Simulation summary

Crystal; Space group; Method; Remark; Energy relative to the composition-weighted average of NaFe2BiO6 and NaTi2BiO6 in their R3 forms [meV/atom]
BiFeNaO6Ti; R3, No. 146; AM05; doubtful: it includes the strain energy of another functional's geometry; 36.70